Calculations on the reaction P-O + H2O → P-OH + H-O of one molecule with one P-O bond in PSG with a 1:8 P:Si atomic ratio (modeled as Si32P4O74) (at one 1.56 Å bond picked for a low transition state, with the attacked P bonded to 4 O, and the leaving O to 1 P and 1 Si at an angle of 153° to the bond, in the product) with r2SCAN+rVV10 (remark: the glass is a bond-switching model) yield a distance from the attacked P to the leaving O of 2.98 Å, a distance from the attacked P to the molecule's O of 1.56 Å, a distance from the molecule's O to the transferred H of 3.80 Å and a distance from the leaving O to the transferred H of 0.99 Å.